[WC] ordered NbAs0.75P0.25 (Cm), (010)-oriented surface, 6.8 Å film: density of electronic states g(E) within roughly 0.2 eV on either side of the Fermi level = 0.498 states/eV per atom
[DFT (r2SCAN)] Fe2CoNi (P4/mmm), (110) surface, 8.1 Å film (remark: doubtful: the cells may differ in a second way, such as a distortion that only some of them made, so their differences needn't come from the stated change): density of electronic states g(E) within roughly 0.2 eV on either side of the Fermi level = 0.504 states/eV per atom, spin polarisation of the electronic states near the Fermi level = -51.53 %